Within r2SCAN, AgFeO4 (I-4, #82) is found to have a bulk modulus B0 of 26 GPa.
Within r2SCAN, V2Fe (Cmcm) is found to have a bulk modulus B0 of 237 GPa.
Lu2Se7Zr2 (Fd-3m, #227) was studied in PBEsol, where its bulk modulus B0 equals 70 GPa.
Ga2STe4 (C2/m, #12) was studied in HSE06+D3(BJ), where its bulk modulus B0 equals 29 GPa.
Al3In2P5 (I-4m2, #119) was studied in GFN1-xTB (tight binding), where its bulk modulus B0 equals 69 GPa.
Within PET-MAD-S 1.6 (machine-learned potential), F6HfNa2 (P-62m, #189) is found to have a bulk modulus B0 of 73 GPa.
P3PdZr2 (P-4m2, #115) was studied in PET-MAD-S 1.6 (machine-learned potential), where its bulk modulus B0 equals 125 GPa.
Mo4Nb3 (R3m, #160) was studied in PBEsol, where its bulk modulus B0 equals 239 GPa.
Co4Pt5 (I4/mmm, #139) was studied in MACE-MPA-0 (machine-learned potential), where its bulk modulus B0 equals 243 GPa.
Within PET-MAD-S 1.6+D3(BJ) (machine-learned potential), LiCu2PSe4 (I-42m) is found to have a bulk modulus B0 of 55 GPa.
Within PET-OMat-S (machine-learned potential), ZnScInSSe3 (P1) is found to have a bulk modulus B0 of 26 GPa.
OSc4 (Pm-3m, #221) was studied in MACE-MPA-0 (machine-learned potential), where its bulk modulus B0 equals 74 GPa.
Within PBEsol, Pb4S3Se (Pm-3m, #221) is found to have a bulk modulus B0 of 58 GPa.
Within HSE06, CaCu4Sn (F-43m, #216) is found to have a bulk modulus B0 of 85 GPa.
Within PET-OMat-S (machine-learned potential), CGaNW (P3m1, #156) is found to have a bulk modulus B0 of 183 GPa.
Within EAM (force field), CoCuTa10 (C2/m, #12) is found to have a bulk modulus B0 of 162 GPa.